DFT results

Sc2GaAlN4 (scandium gallium aluminum nitride) [R3m] by DFT-LDA -> m_h* (harmonic average over directions) 0.670 m₀
InGaN2 (indium gallium nitride) [R-3m] by optB86b-vdW (remark: doubtful) -> m_h* (harmonic average over directions) 0.615 m₀
CdZnSSe [R3m] by DFT-LDA -> m_h* (harmonic average over directions) 0.217 m₀
rutile GeO2 [P42/mnm], at 8 GPa by PBE+D3 -> m_h* (harmonic average over directions) 1.296 m₀
TiSiC2 [P3m1], +0.75% uniaxial strain along [11-20] by MS2 (remark: doubtful: the k-points may have missed a band edge, or a crossing of bands) -> m_h* (harmonic average over directions) 0.415 m₀
3C-SiC [F-43m] by DFT-LDA -> m_h* (harmonic average over directions) 0.502 m₀; vs observed: hole mass 0.45 m_e (3C)
wurtzite aluminium antimonide by PBEsol+D3(BJ) -> m_h* (harmonic average over directions) 0.231 m₀; vs observed: AlSb (F-43m): hole mass 0.4 m_e (mean value)
InGa2P3 (indium gallium phosphide) [I-4m2] by r²SCAN -> m_h* (harmonic average over directions) 0.218 m₀
2H-germanium carbide, at 4.5 GPa by GFN1-xTB (tight binding) -> m_h* (harmonic average over directions) 0.603 m₀
rhombohedral sodium metaniobate [R3c] by GGA-PBEsol (remark: doubtful) -> m_h* (harmonic average over directions) 3.279 m₀
InP (indium monophosphide), at 4 GPa by SCAN -> m_h* (harmonic average over directions) 0.183 m₀; vs observed: InP (zincblende, F-43m) at ambient pressure: hole mass 0.6 m_e
α-alane (aluminium hydride), at 20 GPa by GLLB-SC -> m_h* (harmonic average over directions) 0.691 m₀